First-principles data

Within PET-OMAD-S (machine-learned potential), MoRh [R-3m] (+1% biaxial strain in the (0001) plane) (remark: without LO-TO splitting) is found to have a top zone-centre optical mode of 183 cm^-1.